Computed values

| compound | symmetry | method | energy of formation [eV per atom] | experiment |
|---|---|---|---|---|
| rock-salt CaSe | Fm-3m | vdW-DF3-opt2 | -2.11 | formation enthalpy -88 kcal/mol, or -1.91 eV/atom (298 K) |
| Sr2Si5N8 | Pmn21 | SCAN | -1.40 | - |